diamond-cubic germanium (Fd-3m, cubic), pair made of substitutional boron and an oxygen interstitial defect, at the measured lattice, charge -1, atom: Ge with 1 O at 1.79 Å and 3 Ge at 2.43 Å, 1.8 Å from the defect by DFT (r2SCAN) => Ge Bader charge q (ground state) 0.56 e, Bader charge difference Δq of Ge (defective minus pristine crystal) 0.56 e
zincblende Si₀.₅Ge₀.₅, germanium self-interstitial, an ordered alloy, charge 0, atom: Ge with 4 Si at 2.38 to 2.57 Å and 1 Ge at 2.61 Å, bonded to the defect's own Ge by DFT (r2SCAN) (remark: metastable, as the same atoms form a lower defect; leaves out electrons in basins with no nucleus) => Ge Bader charge q (ground state) -0.40 e, Bader charge difference Δq of Ge (defective minus pristine crystal) -0.05 e
rutile GeO2 (P42/mnm), N on O's site next to interstitial H, charge 0 by DFT (r2SCAN) => Bader charge of one Ge atom 2.8 Å from the defect center 2.57 e, mean Bader charge on 2 O atoms at 3.0 Å from the defect centre -1.30 e, mean Bader charge on 2 O atoms at 3.2 Å from the defect centre -1.30 e